When BeZn2Se2Te in P3m1 (+2.25% biaxial strain in the (10-10) plane) is calculated with DFT-r2SCAN, the mean electron effective mass is 0.15 electron masses.